Computed values

orthorhombic Ta3N5, Hf-for-Ta substitution, 4c Wyckoff site, 6 N neighbors, mean distance 2.08 Å
functional: DD-RSH-CAM
remark: spin-orbit coupling matters here, and is left out; less sure for a partly filled d or f shell; this method missed its lab check
transition level above valence band (+3/-1): 0.84 eV
transition level below conduction band (+3/-1): 1.46 eV